monoclinic Co1 Fe1 [P2_1/m, no. 11], (010) surface plane, 4.0 Å slab by PBEsol => density of states N(E) averaged over approximately EF ± 0.2 eV 0.954 states/eV per atom, spin polarization P close to the Fermi level -68.03 %, highest spin moment of any atom 2.833 μ_B
2H-TaS2 by r2SCAN => density of states N(E) averaged over approximately EF ± 0.2 eV 0.719 states/eV per atom
trigonal Nb1 S1 Se1 [P3m1, no. 156], atomically thin sheet, 3 monolayers by PBE+D3(BJ) => density of states N(E) averaged over approximately EF ± 0.2 eV 0.594 states/eV per atom
cubic Ni1 O1 [Fm-3m, no. 225], (110) surface plane, 8.6 Å slab by optB86b-vdW (remark: doubtful) => density of states N(E) averaged over approximately EF ± 0.2 eV 0.772 states/eV per atom
orthorhombic NiGe [Pnma], (100) surface, 10.6 Å film by PW91 => density of states N(E) averaged over approximately EF ± 0.2 eV 0.438 states/eV per atom
cubic Be1 Co2 Si1 [Fm-3m, no. 225], (110) surface plane, 3.8 Å slab by PBEsol => density of states N(E) averaged over approximately EF ± 0.2 eV 0.893 states/eV per atom
rutile-type IrO2, (100) surface plane, 11.2 Å slab by PBEsol => density of states N(E) averaged over approximately EF ± 0.2 eV 0.782 states/eV per atom
Ni3In2Bi2 [C2/m], (110) surface, 4.0 Å film by PBE => density of states N(E) averaged over approximately EF ± 0.2 eV 0.701 states/eV per atom
trigonal In3 Ni2 [P-3m1, no. 164], (10-10) surface plane, 11.5 Å slab by PBE => density of states N(E) averaged over approximately EF ± 0.2 eV 0.520 states/eV per atom
quaternary Heusler VFeCoSi, (110) surface plane, 4.0 Å slab by PBE => density of states N(E) averaged over approximately EF ± 0.2 eV 0.996 states/eV per atom, spin polarization P close to the Fermi level 3.90 %, highest spin moment of any atom 0.376 μ_B
NaHg2, (10-10) film, about 14 Å thick, with Al for the outermost Hg by BLYP (remark: doubtful) => density of states N(E) averaged over approximately EF ± 0.2 eV 0.462 states/eV per atom
orthorhombic Hf1 N2 Ti1 [Pmmn, no. 59], (010) surface plane, 4.4 Å slab by PBEsol => density of states N(E) averaged over approximately EF ± 0.2 eV 0.480 states/eV per atom
WP2 [C2/m], (110) surface, 8.7 Å film by LDA => density of states N(E) averaged over approximately EF ± 0.2 eV 0.481 states/eV per atom
In [I4/mmm] by PBE+D3(BJ)+SOC => density of states N(E) averaged over approximately EF ± 0.2 eV 0.430 states/eV per atom, average Fermi velocity 15.01 10⁵ m/s
orthorhombic Co1 Cu1 Ge2 [Pmn2_1, no. 31] by PBEsol => density of states N(E) averaged over approximately EF ± 0.2 eV 0.396 states/eV per atom, Hill-averaged shear modulus GH 57.49 GPa, aggregate Young's modulus Y (VRH) 151.9 GPa
rhombohedral Al1 Ni1 [R-3m, no. 166] by r2SCAN+rVV10 => density of states N(E) averaged over approximately EF ± 0.2 eV 0.378 states/eV per atom, average Fermi velocity 6.628 10⁵ m/s
hexagonal Ni3Sn by RPBE (remark: doubtful) => density of states N(E) averaged over approximately EF ± 0.2 eV 0.582 states/eV per atom
monoclinic Hf2 S1 Se2 Te1 [Pm, no. 6], atomically thin sheet, 3 monolayers by PBE+D3(BJ) (remark: doubtful) => density of states N(E) averaged over approximately EF ± 0.2 eV 0.101 states/eV per atom
tetragonal Al1 Ni1 Ru1 Ta1 [P4mm, no. 99], (110) surface plane, 8.4 Å slab by WC => density of states N(E) averaged over approximately EF ± 0.2 eV 0.735 states/eV per atom
hcp Au [P6_3/mmc, no. 194], (0001) surface plane, 12.0 Å slab by PBE => density of states N(E) averaged over approximately EF ± 0.2 eV 0.321 states/eV per atom
Ca2CuO2Cl2 [I4/mmm], (100) surface, 7.7 Å film by PBE => density of states N(E) averaged over approximately EF ± 0.2 eV 0.347 states/eV per atom
LaCo2Ge2 [I4/mmm] by LDA => density of states N(E) averaged over approximately EF ± 0.2 eV 0.956 states/eV per atom
FeSe [P4/nmm], sheet, 3 layers by PBE (remark: doubtful) => density of states N(E) averaged over approximately EF ± 0.2 eV 0.745 states/eV per atom
Tl, (0001)-cut slab, ~14 Å thick, outermost Tl replaced by In by SCAN => density of states N(E) averaged over approximately EF ± 0.2 eV 0.519 states/eV per atom